Calculated properties

MgRh2 in P63/mmc, (10-10) surface, 13.2 Å film by r²SCAN -> specific surface energy 1.72 J/m^2
HfAu5 in C2/m, #12, (100) face, 8.8 Å slab by BEEF-vdW (remark: doubtful: it includes the strain energy of another functional's geometry) -> specific surface energy 0.92 J/m^2